Simulation summary

formula  symmetry  system  method  remark  result
Eu2CN2O2  P-3m1  -  DFT-PBEsol  -  volume 14.5 Å³/atom
RaIrNiSe6  P-6m2, #187  -  DFT-HSE06  doubtful: the cell's symmetry or starting geometry may have kept it from a lower structure  density of states within about 0.2 eV of the Fermi level 0.288 states/eV per atom
Ge2ZrF8  C2/m, #12  -  r2SCAN+rVV10  -  shortest distance from Zr to its first shell of neighbours 2.016 Å; longest distance from Zr to its first shell of neighbours 2.036 Å
CsSe3  P-1, #2  uniaxially strained by +2.4% along [001]  DFT-r2SCAN  -  volume 36.5 Å³/atom
BaYSi4  P6/mmm, #191  -  DFT-HSE06  -  density of states within about 0.4 eV of the Fermi level 0.363 states/eV per atom
NbCd3  Pm-3m, #221  -  RPA@r2SCAN  -  formation energy 0.07 eV/atom
Na2HgBr4  Cmmm  -  DFT-PBEsol  -  lowest optical phonon at the zone centre (negative if imaginary) 45.21 cm⁻¹
indium selenide iodide (InSeI)  P3m1, #156  -  MS2  -  mean electron effective mass 0.48 m_e